Computed values

PBE+D3(BJ) run on Sb₂OTe₂, free-standing 2D crystal, biaxially strained in plane by +0.75% finished: electron affinity (EA) = 3.71 eV
SCAN run on tungsten sulfoselenide, free-standing 2D crystal (remark: doubtful) finished: electron affinity (EA) = 3.70 eV
rVV10 run on lead selenide, free-standing 2D crystal, uniaxial strain ε_yy = -0.5%, y in-plane and ⊥ shortest lattice vector finished: electron affinity (EA) = 3.45 eV
r²SCAN run on TiSSe, free-standing 2D crystal finished: electron affinity (EA) = 5.79 eV
PBE run on SnSSe, free-standing 2D crystal finished: electron affinity (EA) = 5.33 eV
HSE06 run on MoWS₄, free-standing 2D crystal, uniaxially strained by -1.5% along a shortest lattice vector finished: electron affinity (EA) = 3.91 eV
PBE run on Mo₂SSe₃, free-standing 2D crystal, in-plane uniaxial ε = +2%, ⊥ shortest lattice translation, other dimensions kept constant (remark: doubtful) finished: electron affinity (EA) = 4.03 eV
PBE+D3(BJ) run on gallium(II) sulfide, free-standing 2D crystal finished: electron affinity (EA) = 3.81 eV
PBE+D3(BJ) run on Zn2PI, sheet (remark: doubtful) finished: electron affinity (EA) = 2.75 eV
revTPSS run on GaAgBr₄, free-standing 2D crystal finished: electron affinity (EA) = 4.65 eV
PBE0@PBE run on In4Ga2Se5S, sheet, -0.75% biaxial strain in its plane (remark: doubtful) finished: electron affinity (EA) = 3.52 eV
PBE run on WPCl, sheet (remark: doubtful) finished: electron affinity (EA) = 5.51 eV
LAK run on BiSrTe₂F, free-standing 2D crystal finished: electron affinity (EA) = 4.59 eV
PBEsol run on tin monoselenide, free-standing 2D crystal, lattice fixed to that of GeSe finished: electron affinity (EA) = 3.21 eV
PBE+D3 run on gallium selenide, free-standing 2D crystal, uniaxial strain ε_yy = -1.5%, y in-plane and ⊥ shortest lattice vector finished: electron affinity (EA) = 3.84 eV
LDA run on ZrHfN₂Br₂, free-standing 2D crystal finished: electron affinity (EA) = 4.63 eV
revTPSS run on Hf₂Se₃S, free-standing 2D crystal, uniaxially strained by +0.8% along a shortest lattice vector finished: electron affinity (EA) = 5.07 eV
r²SCAN run on HfTiS2Se2, sheet, +2.4% uniaxial strain along a shortest lattice vector finished: electron affinity (EA) = 5.42 eV
PBEsol run on ZrSSe, sheet (remark: doubtful) finished: electron affinity (EA) = 5.18 eV
PBE run on BiSbS₃, free-standing 2D crystal, biaxially strained in plane by +0.8% finished: electron affinity (EA) = 5.09 eV
LAK run on InAgI₂, free-standing 2D crystal, uniaxially strained by +1.6% along a shortest lattice vector finished: electron affinity (EA) = 3.20 eV
PBEsol run on InGaTe2, sheet (remark: doubtful) finished: electron affinity (EA) = 3.95 eV
HSEsol run on boron nitride, free-standing 2D crystal, uniaxially strained by -2.4% along a shortest lattice vector finished: electron affinity (EA) = 0.91 eV
HSE06 run on Bi₂PCl₂I, free-standing 2D crystal finished: electron affinity (EA) = 3.66 eV
rev-vdW-DF2 run on molybdenum disulphide, free-standing 2D crystal finished: electron affinity (EA) = 4.24 eV
PBE+D3 run on SnGeSe₄, free-standing 2D crystal finished: electron affinity (EA) = 5.56 eV
revTPSS run on PtSSe, free-standing 2D crystal (remark: doubtful) finished: electron affinity (EA) = 4.08 eV
PBE run on BiInSb₄Se₆Te₃, free-standing 2D crystal, biaxially strained in plane by +4.8% (remark: doubtful) finished: electron affinity (EA) = 4.78 eV
HSE06@PBE run on InGaO2, sheet (remark: doubtful) finished: electron affinity (EA) = 5.48 eV
LDA run on Ge₂S₃Se, free-standing 2D crystal (remark: doubtful) finished: electron affinity (EA) = 5.97 eV
HSEsol run on Pb2SSe, sheet, +2% uniaxial strain along a shortest lattice vector (remark: doubtful) finished: electron affinity (EA) = 3.16 eV
PBEsol run on diphosphorus triselenide, free-standing 2D crystal finished: electron affinity (EA) = 3.68 eV